Simulation summary

Task: estimate the r²SCAN + spin-orbit coupling + Boltzmann transport with a constant mean free path result for LaRh3Ga2 (P6/mmm) (r2SCAN structure) (remark: not checked against measurements).
Answer: transverse orbital magnetoresistance ratio averaged over three axes for field times mean free path of 100 T nm 1.1 %, transverse orbital magnetoresistance ratio averaged over three axes for field times mean free path of 1000 T nm 29 %, relative resistivity change from orbital motion in a longitudinal magnetic field, averaged over three axes at Bℓ = 100 T nm 0.54 % and relative resistivity change from orbital motion in a longitudinal magnetic field, averaged over three axes at Bℓ = 1000 T nm 11 %

Task: estimate the r²SCAN + Boltzmann transport with a constant mean free path result for Zr2PbC (P63/mmc) (r2SCAN structure) (remark: not checked against measurements).
Answer: transverse orbital magnetoresistance ratio averaged over three axes for field times mean free path of 100 T nm 1.3 %, transverse orbital magnetoresistance ratio averaged over three axes for field times mean free path of 1000 T nm 36 %, relative resistivity change from orbital motion in a longitudinal magnetic field, averaged over three axes at Bℓ = 100 T nm 0.71 % and relative resistivity change from orbital motion in a longitudinal magnetic field, averaged over three axes at Bℓ = 1000 T nm 11 %